First-principles data

Te2SeSO8 (Cm) (+1% uniaxial strain along [010]) was studied in GLLB-SC (remark: doubtful), where its hole effective mass m_h* harmonically averaged over directions equals 4.412 m₀. Within SCAN+rVV10, C7H7ClN2S (P-1) (at 2 GPa) (remark: doubtful) is found to have a hole effective mass m_h* harmonically averaged over directions of 2.534 m₀. Within rev-vdW-DF2, Sb2Si3S9 (P63/m, #176) ((0001) in-plane biaxial strain of +2%, no out-of-plane cell relaxation) is found to have a hole effective mass m_h* harmonically averaged over directions of 1.872 m₀, a strain energy of 3.518 meV/atom and a half-trace of the in-plane stress tensor (compression negative) of 1.129 GPa. InGaMgS4 (R3m) was studied in r2SCAN, where its hole effective mass m_h* harmonically averaged over directions equals 1.198 m₀, its G_H equals 18.31 GPa, its E_Hill equals 50.73 GPa, its c11 equals 97.64 GPa and its c12 equals 65.57 GPa. Within PBEsol, triclinic CaGe2O5 is found to have a hole effective mass m_h* harmonically averaged over directions of 2.711 m₀. Within SCAN, cubic KMnCl3 (at a pressure of 2 GPa) is found to have a hole effective mass m_h* harmonically averaged over directions of 1.241 m₀ and a maximum local spin moment of 4.337 μ_B. When KMnCl3 (α, Pnma) at ambient pressure is measured, the ordered moment is 4.6 μB (for Mn). C3H9ClSi (P21/m, #11) (at a pressure of 1.5 GPa) was studied in r²SCAN+D3(BJ) (remark: doubtful), where its hole effective mass m_h* harmonically averaged over directions equals 1.644 m₀. Y2S2Te (P-3m1) was studied in PBEsol+SOC, where its hole effective mass m_h* harmonically averaged over directions equals 0.348 m₀.